Compound	Space group	Method	Energy offset between the first and second valence bands [eV]
BaPbO2	No. 14	DFT (r2SCAN)	0.00
Ba2InGaO5	No. 74	DFT (r2SCAN)	0.52
BiB2O4(OH)	No. 144	DFT (r2SCAN)	0.39
K2Ge4O7	No. 164	DFT (r2SCAN)	0.64
Cs3Pb2I3Br4	No. 71	r2SCAN+rVV10	0.19
AcTc2O8Br	No. 12	DFT (r2SCAN)	0.00
KSbOSe	No. 9	r2SCAN+rVV10	0.36
HfNiGe	No. 216	DFT (r2SCAN)	0.00
SrErIO6	No. 163	DFT (r2SCAN)	0.00
BiSCl	No. 62	r2SCAN+rVV10	0.00
GeAs2O7	No. 2	DFT (r2SCAN)	0.01
TlLaTiO4	No. 129	r2SCAN+rVV10	0.02
NASICON-type AgZr2(PO4)3	-	DFT (r2SCAN)	0.00
WTeO6	No. 148	DFT (r2SCAN)	0.00
Rb3Ge2Br5Cl2	No. 139	r2SCAN+rVV10	0.43
Ca2Si5N8	No. 4	DFT (r2SCAN)	0.00
RaIn2Po4	No. 97	r2SCAN+rVV10	0.20
Na2LiBi	No. 194	r2SCAN+rVV10	0.00
BaSi2O2N2	No. 36	DFT (r2SCAN)	0.22
Na2B2S5	No. 62	DFT (r2SCAN)	0.00
CsPbSeF	No. 166	r2SCAN+rVV10	0.01
CrH2C4PO4	Cmce	r2SCAN+rVV10	0.00
C16H17N3O3	No. 2	r2SCAN+rVV10	0.05
Sc3SI4Br3	No. 156	r2SCAN+rVV10	0.00